Crystal & Symmetry & Case & Functional & Remark & Result \\
\hline
GaTi$_{6}$Si & P$\bar{6}$m2, no. 187 & neutral Ga-on-Ti antisite defect (Ga$_{Ti}$) (site 1 of 2), 24-atom cell & HSE06 & - & near-Fermi-level density of states (DOS, window half-width ≈ 0.4 eV) 0.524 states/eV per atom \\
La5Ir2Sn & Fmmm & neutral La vacancy (3-fold site), 32-atom cell & PBEsol & - & near-Fermi-level density of states (DOS, window half-width ≈ 0.4 eV) 0.935 states/eV per atom \\
Zn$_{2}$CoLa$_{6}$ & P$\bar{6}$2m, no. 189 & Cu-on-Zn substitution (Cu$_{Zn}$), 1 in 6 & HSE06 & - & near-Fermi-level density of states (DOS, window half-width ≈ 0.4 eV) 0.965 states/eV per atom \\
Al$_{2}$Hf$_{2}$Si$_{2}$C$_{5}$ & R3m, no. 160 & - & LDA & - & near-Fermi-level density of states (DOS, window half-width ≈ 0.4 eV) 0.156 states/eV per atom \\
GaMg$_{2}$ & P$\bar{6}$2m, no. 189 & Li-on-Mg substitution (Li$_{Mg}$) (next to 6 Ga and 6 Mg), 1 in 24 & r2SCAN & - & near-Fermi-level density of states (DOS, window half-width ≈ 0.4 eV) 0.364 states/eV per atom \\
MgBa$_{3}$O & Pm$\bar{3}$m, no. 221 & neutral O vacancy (V$_{O}$), 40-atom cell & PBEsol & - & near-Fermi-level density of states (DOS, window half-width ≈ 0.4 eV) 1.040 states/eV per atom \\
Sc4P3Te & P63/mmc & neutral P vacancy (site 1 of 2), 48-atom cell & HSE06 & - & near-Fermi-level density of states (DOS, window half-width ≈ 0.4 eV) 0.260 states/eV per atom \\
In$_{4}$Au$_{3}$ & I$\bar{4}$3d, no. 220 & neutral In vacancy (V$_{In}$), 28-atom cell & r2SCAN & doubtful & near-Fermi-level density of states (DOS, window half-width ≈ 0.4 eV) 0.309 states/eV per atom \\
AlTlRh$_{4}$Sc$_{2}$ & P4/mmm, no. 123 & - & HSE06 & - & near-Fermi-level density of states (DOS, window half-width ≈ 0.4 eV) 0.183 states/eV per atom \\
TaIrSi & Pnma & Sc substituting for Ta, 1 in 8 & r²SCAN+rVV10 & - & near-Fermi-level density of states (DOS, window half-width ≈ 0.4 eV) 0.350 states/eV per atom \\
Ba4BiSe2 & I41/amd & Zr substituting for Ba, 1 in 16 & TM & - & near-Fermi-level density of states (DOS, window half-width ≈ 0.4 eV) 0.714 states/eV per atom \\
La4Ni3O8 & I4/mmm & Se substituting for Ni (site 2 of 2), 1 in 6 & PBEsol & - & near-Fermi-level density of states (DOS, window half-width ≈ 0.4 eV) 0.222 states/eV per atom; total spin moment m$_{s}$ of the cell 2.219 Bohr magnetons; highest spin moment of any atom 0.473 Bohr magnetons \\
Fe$_{8}$CrGe$_{3}$ & C2, no. 5 & far pair & LDA & - & near-Fermi-level density of states (DOS, window half-width ≈ 0.4 eV) 1.245 states/eV per atom; spin polarization ratio near the Fermi energy -15.29 %; total spin moment m$_{s}$ of the cell 28.14 Bohr magnetons; highest spin moment of any atom 1.863 Bohr magnetons \\
AuRhHf$_{4}$ & P4/mmm, no. 123 & - & mBEEF & - & near-Fermi-level density of states (DOS, window half-width ≈ 0.4 eV) 0.557 states/eV per atom \\
Al$_{2}$CuNb & P4/mmm, no. 123 & neutral Cu vacancy (V$_{Cu}$), 32-atom cell & HSE06 & - & near-Fermi-level density of states (DOS, window half-width ≈ 0.4 eV) 0.222 states/eV per atom \\
In$_{4}$AuPd & P4/mmm, no. 123 & neutral Pd-on-Au antisite defect (Pd$_{Au}$), 24-atom cell & r²SCAN+D3(BJ)-ATM & - & near-Fermi-level density of states (DOS, window half-width ≈ 0.4 eV) 0.357 states/eV per atom \\